Computed values

## corundum (Al2O3), Zn_Al-Cu_i, charge +1, spin 1/2, about C1 symmetry, nucleus: Cu with 6 O at 1.95 to 2.09 Å, 1 Zn at 2.18 Å and 1 Al at 2.28 Å, part of the defect and with the most spin
PBEsol on HSE06 geometries results
remark: transition-metal guests' couplings missed their lab check; the orbital term is left out, and may be large
⁶³Cu anisotropic hyperfine constant b (A∥ = a + 2b): -219 MHz

## wurtzite OZn, Cu_Zn-N_O, charge -1, spin 1/2, about C3v symmetry, nucleus: Cu with 1 N at 1.87 Å and 3 O at 2.04 Å, part of the defect and with the most spin
r2SCAN on HSE06 geometries results
remark: transition-metal guests' couplings missed their lab check; the orbital term is left out, and may be large
⁶³Cu anisotropic hyperfine constant b (A∥ = a + 2b): 242 MHz